Calculated properties

formula & space group & system & method & result \\
\hline
CuSiSbTe & No. 160 & - & r2SCAN+rVV10 & calculated density 5.48 g/cc; energy above the lowest-energy combination of other phases 105 meV per atom; cohesive energy E_c 3.54 eV per atom; total DOS at the Fermi energy 0.13 per eV per atom \\
Hf3IrCu2 & No. 164 & - & r2SCAN & calculated density 14.01 g/cc; energy above the lowest-energy combination of other phases 27 meV per atom; cohesive energy E_c 6.18 eV per atom; total DOS at the Fermi energy 0.71 per eV per atom \\
Fe3Pd8 & No. 12 & - & r2SCAN+rVV10 & calculated density 10.87 g/cc; energy above the lowest-energy combination of other phases 7 meV per atom; cohesive energy E_c 4.73 eV per atom; total DOS at the Fermi energy 0.49 per eV per atom \\
ordered ZnSe0.5S0.5 & No. 115 & - & r2SCAN+D4 & calculated density 4.81 g/cc; energy above the lowest-energy combination of other phases 10 meV per atom \\
Rb3Nb(O2)4 & No. 121 & - & r2SCAN & calculated density 3.95 g/cc; energy above the lowest-energy combination of other phases 80 meV per atom; cohesive energy E_c 4.14 eV per atom \\
Cu2CdGeTe2S2 & C2 & - & r2SCAN+rVV10 & calculated density 5.57 g/cc; energy above the lowest-energy combination of other phases 39 meV per atom; cohesive energy E_c 3.43 eV per atom \\
KSi2P3 & C2/c & - & r2SCAN & calculated density 2.30 g/cc; energy above the lowest-energy combination of other phases -81 meV per atom; cohesive energy E_c 3.83 eV per atom \\
Sr2AuGe2 & C2/m & - & LDA & calculated density 7.02 g/cc; energy above the lowest-energy combination of other phases 17 meV per atom; total DOS at the Fermi energy 0.38 per eV per atom \\
SrBi2O(BO3)2 & No. 176 & - & r2SCAN & calculated density 6.79 g/cc; energy above the lowest-energy combination of other phases -1 meV per atom; cohesive energy E_c 5.46 eV per atom \\
Tl2AsSe & No. 123 & - & r2SCAN & calculated density 9.05 g/cc; energy above the lowest-energy combination of other phases 247 meV per atom; cohesive energy E_c 2.48 eV per atom; total DOS at the Fermi energy 0.37 per eV per atom \\
Sc3SiN2 & P63/mmc & - & r2SCAN & calculated density 3.83 g/cc; energy above the lowest-energy combination of other phases 98 meV per atom; cohesive energy E_c 6.03 eV per atom; total DOS at the Fermi energy 0.18 per eV per atom \\
Ni5InAl2 & I4/mmm & - & r2SCAN & calculated density 7.88 g/cc; energy above the lowest-energy combination of other phases 77 meV per atom; cohesive energy E_c 4.47 eV per atom; total DOS at the Fermi energy 0.57 per eV per atom \\
Ba3Sc2O6 & No. 139 & - & r2SCAN+rVV10 & calculated density 5.45 g/cc; energy above the lowest-energy combination of other phases -6 meV per atom; cohesive energy E_c 6.32 eV per atom \\
Zr36N2F & P-3m1 & no spin & r2SCAN & calculated density 6.43 g/cc; cohesive energy E_c 5.81 eV per atom; total DOS at the Fermi energy 0.599 per eV per atom \\
Bi7CuV8O32 & No. 1 & non-spin-polarized & r2SCAN & calculated density 6.36 g/cc; cohesive energy E_c 5.12 eV per atom \\
Pr4UN5 & No. 87 & - & r2SCAN+rVV10 & calculated density 8.67 g/cc; energy above the lowest-energy combination of other phases 11 meV per atom; total DOS at the Fermi energy 0.33 per eV per atom \\